DFT results

Calculations on Y2Ge2O7 (C2/m) with r2SCAN yield a static k value of 15.
With HSE06, we obtain for Al₂MgCa₄Si₃O₁₄ (#1) a high-frequency dielectric constant ε∞ of 2.70, an optical refractive index of 1.64, an optical anisotropy Δn of 0.005, a sub-bandgap reflectance of 0.059 and an electronic polarisability of 26.1 Å³ per formula unit. In experiments on Al2MgCa4Si3O14 (phase not stated), the refractive index is 1.652 (at 589 nm, along c).